[LAK on r²SCAN geometries] amorphous InGaZnO_x (In/Ga/Zn molar ratio 10/1/1), In atom (bonded to 6 O at 2.12 to 2.32 Å), sample 4, generated by quenching, no defect introduced (remark: such values missed their lab check, which had only other elements; a learned potential made the glass): quadrupole coupling C_Q of ¹¹⁵In = -93 MHz
[r²SCAN+rVV10] Q³ α-cristobalite SiO₂(101) surface (4.9 SiOH nm⁻²), band of the C-C stretch of CH bonded to two C and Hf (mixed with the rock of CH3 bonded to N; skeletal bend at Hf bonded to five C, two N and O; the lower in wavenumber of 2 such; one mode per cell) at the reacting site before the step O-Hf(C5H5)(NMe2)2* → O-HfH(C5H5)(NMe2)* + MeN=CH2 (earlier: HfCp(NMe2)3 binds at O-H and loses NMe2 as HNMe2), 1.6 nm² surface cell (remark: such values missed their lab check in r2SCAN+rVV10): harmonic wavenumber = 1148 cm-1, harmonic wavenumber with D in place of H = 1089 cm-1